{"formula": "Sn₂Pd₄Ca", "sg": "I4/mcm, #140", "case": "Li_Pd defect, 1 in 16", "xc": "HSE06 hybrid DFT", "mean density of states in a window of roughly ±0.4 eV centred on E_F [states/eV per atom]": 0.317}
{"formula": "Zn₂AuZr", "sg": "Cmcm, #63", "xc": "r2SCAN meta-GGA", "mean density of states in a window of roughly ±0.4 eV centred on E_F [states/eV per atom]": 0.435}